Formula & Space group & Case & Functional & IP [eV] \\
\hline
Si₂GeSn(100) surface & P2/m & 6.7-Å-thick slab passivated with hydrogen & r²SCAN+rVV10 & 4.43 \\